First-principles data

Calculations on an O atom (bonded to 2 Ga and 1 Zn; 3.25 Å from the defect) at an O vacancy holding one H (charge -1; as H on metal; the missing O was bonded to 1 In, 1 Ga and 2 Zn; nearest metals Ga at 1.2 Å, Ga at 1.7 Å, Ga at 2.8 Å, Zn at 3.0 Å and In at 3.3 Å) in a-InGaZnO$_4$ cooled at a rate of 3 × 10¹² K/s with HSE06 on r2SCAN geometries (remark: such values missed their lab check; a learned potential made the glass; it may ionize in a larger cell; metals trap two of the electrons, and in HSE06 such forms are almost never as stable as charge +1) yield a ¹⁷O QCC (C_Q) of 5.21 MHz.